Simulation summary

HfO2 [Pca21], oxygen-site carbon next to oxygen-site carbon, charge -1, spin 1/2, on the O site with 4 Hf at a mean 2.18 Å and the O site with 4 Hf at a mean 2.18 Å, about C1 symmetry, nucleus: O with 4 Hf at 2.12 to 2.22 Å, 2.83 Å from the atom with the most spin / r2SCAN on HSE06 geometries (remark: the electron may be partly the host's own) / ¹⁷O quadrupolar coupling constant C_Q: -1.43 MHz / Voronoi spin population of the atom: 0.011 electrons
one NO molecule on free-standing monolayer 1H-MoS2 with a vacancy of one Mo and all its six S neighbours / rev-vdW-DF2 on r2SCAN+rVV10 geometries (remark: r2SCAN+rVV10 missed its lab check on the few such cases measured; the empty opening is metastable; one such state, which may not be the lowest) / energy relative to the free gas, dissociated and chemisorbed: -8.12 eV